First-principles data

Q: What does DFT-HSE06 give for the N-Nb pair (NO–NbZr) in monoclinic O₂Zr (P2₁/c, No. 14) (remark: shallow levels aren't counted)?
A: The lowest charge at which the defect is stable is -2 e.

Q: What does DFT-HSE06 give for S on O's site next to Ti on Hf's site in monoclinic HfO2 (P21/c) (remark: shallow levels aren't counted)?
A: The lowest charge at which the defect is stable is -2 e.

Task: estimate the DFT-HSE06 result for C on Si's site next to interstitial Cu in α-quartz SiO2 (P3221) (remark: C_Si–Cu_i(-3) can rearrange into a lower defect; the host may rearrange around C_Si–Cu_i(-3); some electrons of C_Si–Cu_i(-3) may be the host's own; C_Si–Cu_i(-3) may not be converged; C_Si–Cu_i can rearrange into a lower defect; shallow levels aren't counted).
Answer: lowest charge at which the defect is stable -3 e

Q: What does DFT-HSE06 give for the Cl-N pair (ClC–NC) in 4H-CSi (remark: shallow levels aren't counted)?
A: The lowest charge at which the defect is stable is -1 e.